Calculated properties

crystal  symmetry  functional  enthalpy of formation [eV per atom]
ZnScTlSSe3  P1  PBEsol  -0.7
In5Al2P7  R3m, no. 160  PBEsol  -0.3
Cu2CdSiSTe3  Cm, no. 8  BEEF-vdW  -0.2
RbNbS3  Cmc21  PET-OMat-S (machine-learned potential)  -1.1
ordered Cd0.5Zn0.5Sn0.5Ge0.5Se2  Pm, no. 6  r2SCAN  -0.5
Ta2WMo2  I4mm, no. 107  r²SCAN+SOC  -0.2
ordered Sn0.25Ge0.125Si0.625  P-42m, no. 111  PET-MAD-S 1.6 (machine-learned potential)  0.1
ordered Mg0.75Zn0.25Se  R-3m, no. 166  optB86b-vdW  -1.1